According to PET-OMat-S (machine-learned potential), the neutral Ga self-interstitial in BBi2Ga in P3m1 (36-atom supercell, referenced to the pure elements) has a formation energy of 0.93 eV.

At the DFT (PBE) level, CoNiSi4 in P4/mmm shows a lattice constant a of 3.812 Å, a lattice constant c of 5.367 Å, a density of 4.896 g/cm³, a mean distance to the nearest neighbour of 2.322 Å and a shortest distance between two atoms of 2.318 Å.